Within PBE+U, monoclinic gold iron oxide (AuFeO3) in Cm is found to have a theoretical lowest unoccupied minus highest occupied band energy on the Brillouin-zone sampling grid (can exceed the band gap, 0 if smaller than 0.1 eV) of 0.00 eV.
Dy3Os6Ni2B6 in Fmmm was studied in PBE (remark: 4f levels left out), where its theoretical lowest unoccupied minus highest occupied band energy on the Brillouin-zone sampling grid (can exceed the band gap, 0 if smaller than 0.1 eV) equals 0.00 eV.
Within PBE+U, orthorhombic sodium cobalt gallium oxide (NaCo2Ga3O8) in Pmna is found to have a theoretical lowest unoccupied minus highest occupied band energy on the Brillouin-zone sampling grid (can exceed the band gap, 0 if smaller than 0.1 eV) of 1.25 eV.
Within PBE, Ba2PrNiSe5 in Cmc21 (remark: 4f levels left out) is found to have a theoretical lowest unoccupied minus highest occupied band energy on the Brillouin-zone sampling grid (can exceed the band gap, 0 if smaller than 0.1 eV) of 0.00 eV.
Fe21Pb2Ge6 in Fm-3m was studied in PBE, where its theoretical lowest unoccupied minus highest occupied band energy on the Brillouin-zone sampling grid (can exceed the band gap, 0 if smaller than 0.1 eV) equals 0.00 eV.
hexagonal gadolinium zinc gallium sulfide (Gd3ZnGaS7) in P63 was studied in PBE+U, where its theoretical lowest unoccupied minus highest occupied band energy on the Brillouin-zone sampling grid (can exceed the band gap, 0 if smaller than 0.1 eV) equals 2.08 eV.
Within PBE, monoclinic Fe9Au2Ga10 intermetallic in C2/m is found to have a theoretical lowest unoccupied minus highest occupied band energy on the Brillouin-zone sampling grid (can exceed the band gap, 0 if smaller than 0.1 eV) of 0.00 eV.
monoclinic Ti4Mn2O9F2 in C2/m was studied in r2SCAN, where its theoretical lowest unoccupied minus highest occupied band energy on the Brillouin-zone sampling grid (can exceed the band gap, 0 if smaller than 0.1 eV) equals 2.02 eV.
tetragonal lutetium manganese oxide (Lu3Mn2O7) in I4/mmm was studied in r2SCAN, where its theoretical lowest unoccupied minus highest occupied band energy on the Brillouin-zone sampling grid (can exceed the band gap, 0 if smaller than 0.1 eV) equals 0.00 eV.
orthorhombic yttrium iron rhodium germanide (YFe2RhGe2) in Cmmm was studied in PBE, where its theoretical lowest unoccupied minus highest occupied band energy on the Brillouin-zone sampling grid (can exceed the band gap, 0 if smaller than 0.1 eV) equals 0.00 eV.
Within PBE, triclinic Mo3Mn2Al6 intermetallic in P-1 is found to have a theoretical lowest unoccupied minus highest occupied band energy on the Brillouin-zone sampling grid (can exceed the band gap, 0 if smaller than 0.1 eV) of 0.00 eV.
Within r2SCAN, Y2Mn3Sb3O14 in C2/m is found to have a theoretical lowest unoccupied minus highest occupied band energy on the Brillouin-zone sampling grid (can exceed the band gap, 0 if smaller than 0.1 eV) of 0.83 eV.
orthorhombic calcium iron oxide (Ca4Fe6O13) in Fmm2 was studied in PBE+U, where its theoretical lowest unoccupied minus highest occupied band energy on the Brillouin-zone sampling grid (can exceed the band gap, 0 if smaller than 0.1 eV) equals 3.09 eV.
tetragonal Dy5Co2Bi intermetallic in I4/mcm was studied in PBE (remark: 4f levels left out), where its theoretical lowest unoccupied minus highest occupied band energy on the Brillouin-zone sampling grid (can exceed the band gap, 0 if smaller than 0.1 eV) equals 0.00 eV.
Within PBE+U, monoclinic silver nickel bismuth oxide (AgNi2BiO4) in C2/m is found to have a theoretical lowest unoccupied minus highest occupied band energy on the Brillouin-zone sampling grid (can exceed the band gap, 0 if smaller than 0.1 eV) of 1.59 eV.
Within r2SCAN, rhombohedral barium platinum vanadium oxide (Ba3PtVO6) in R-3c is found to have a theoretical lowest unoccupied minus highest occupied band energy on the Brillouin-zone sampling grid (can exceed the band gap, 0 if smaller than 0.1 eV) of 0.91 eV.
Within r2SCAN, rhombohedral magnesium nickel zinc oxide (MgNi3Zn3O8) in R-3m is found to have a theoretical lowest unoccupied minus highest occupied band energy on the Brillouin-zone sampling grid (can exceed the band gap, 0 if smaller than 0.1 eV) of 0.00 eV.
BeNi2O4 in Fd-3m was studied in PBE+U, where its theoretical lowest unoccupied minus highest occupied band energy on the Brillouin-zone sampling grid (can exceed the band gap, 0 if smaller than 0.1 eV) equals 0.00 eV.
Within r2SCAN, hexagonal CsSi3VO9 in P-6c2 is found to have a theoretical lowest unoccupied minus highest occupied band energy on the Brillouin-zone sampling grid (can exceed the band gap, 0 if smaller than 0.1 eV) of 1.59 eV.
Within PBE+U, RbLaCrO4 in Pbcm is found to have a theoretical lowest unoccupied minus highest occupied band energy on the Brillouin-zone sampling grid (can exceed the band gap, 0 if smaller than 0.1 eV) of 0.87 eV.
Dy2CrSbO7 in Imma was studied in PBE+U (remark: 4f levels left out), where its theoretical lowest unoccupied minus highest occupied band energy on the Brillouin-zone sampling grid (can exceed the band gap, 0 if smaller than 0.1 eV) equals 1.89 eV.
Within PBE, orthorhombic Tb2Ni5Au2Cu3 intermetallic in Pmmm (remark: 4f levels left out) is found to have a theoretical lowest unoccupied minus highest occupied band energy on the Brillouin-zone sampling grid (can exceed the band gap, 0 if smaller than 0.1 eV) of 0.00 eV.
LiNiGe2O6 in C222 was studied in PBE+U, where its theoretical lowest unoccupied minus highest occupied band energy on the Brillouin-zone sampling grid (can exceed the band gap, 0 if smaller than 0.1 eV) equals 1.71 eV.
monoclinic MnCdSi2O6 in C2/c was studied in PBE+U, where its theoretical lowest unoccupied minus highest occupied band energy on the Brillouin-zone sampling grid (can exceed the band gap, 0 if smaller than 0.1 eV) equals 2.21 eV.
Within PBE, hexagonal manganese tin phosphide (Mn6SnP4) in P-6m2 is found to have a theoretical lowest unoccupied minus highest occupied band energy on the Brillouin-zone sampling grid (can exceed the band gap, 0 if smaller than 0.1 eV) of 0.00 eV.
Within PBE, TbNiPb4 in Cmcm (remark: 4f levels left out) is found to have a theoretical lowest unoccupied minus highest occupied band energy on the Brillouin-zone sampling grid (can exceed the band gap, 0 if smaller than 0.1 eV) of 0.00 eV.
Within PBE+U, monoclinic Cr7SbO12 in Cm is found to have a theoretical lowest unoccupied minus highest occupied band energy on the Brillouin-zone sampling grid (can exceed the band gap, 0 if smaller than 0.1 eV) of 0.81 eV.
tetragonal strontium neodymium nickel oxide (Sr2NdNi3O8) in P4/mmm was studied in PBE+U (remark: 4f levels left out), where its theoretical lowest unoccupied minus highest occupied band energy on the Brillouin-zone sampling grid (can exceed the band gap, 0 if smaller than 0.1 eV) equals 0.00 eV.
cubic holmium manganese arsenide (HoMn4As12) in Im-3 was studied in PBE (remark: 4f levels left out), where its theoretical lowest unoccupied minus highest occupied band energy on the Brillouin-zone sampling grid (can exceed the band gap, 0 if smaller than 0.1 eV) equals 0.00 eV.
Within PBE, rhombohedral Zr3CrCo8 intermetallic in R3m is found to have a theoretical lowest unoccupied minus highest occupied band energy on the Brillouin-zone sampling grid (can exceed the band gap, 0 if smaller than 0.1 eV) of 0.00 eV.
trigonal barium vanadium oxide (Ba5V5O14) in P-3m1 was studied in PBE+U, where its theoretical lowest unoccupied minus highest occupied band energy on the Brillouin-zone sampling grid (can exceed the band gap, 0 if smaller than 0.1 eV) equals 0.79 eV.
Within r2SCAN, Cs2Li4Fe2O5 in P21/c is found to have a theoretical lowest unoccupied minus highest occupied band energy on the Brillouin-zone sampling grid (can exceed the band gap, 0 if smaller than 0.1 eV) of 1.92 eV.